DFT results

Formula; Symmetry; Method; Density of electronic states g(E) within roughly 0.4 eV on either side of the Fermi level [states/eV per atom]
AlB₈Mg₂Ta; P6/mmm; vdW-DF-cx; 0.154